Calculated properties

At the r2SCAN on r2SCAN+rVV10 geometries level, a surface Si atom (bonded to 4 Si; 2.4 Å below the surface's top heavy atom; one of 9 alike) of Si(111) surface with each topmost Si atom capped by one OH (remark: an idealized termination) shows a Si Bader charge (ground state) of -0.01 e and a net Bader charge of the core-ionized silicon atom, core-hole charge included of -1.57 e.
According to r2SCAN on r2SCAN+rVV10 geometries, a surface Si atom (bonded to 3 O, and to Co of the adsorbate; 1.1 Å below the adsorbate-free surface's top heavy atom) beside reacted CoCp(CO)2 (inserted into a surface Si-O bond) on dehydrated amorphous SiO<sub>2</sub> surface exposing strained silicon atoms and bearing 1.4 free OH groups per square nanometer (coverage 0.69 per nm²) (remark: one small patch, and a learned potential made the glass; the surface is metastable, as it has a lower form; other products may be lower) has a Si Bader charge (ground state) of 2.67 e and a net Bader charge of the core-ionized silicon atom, core-hole charge included of 2.44 e.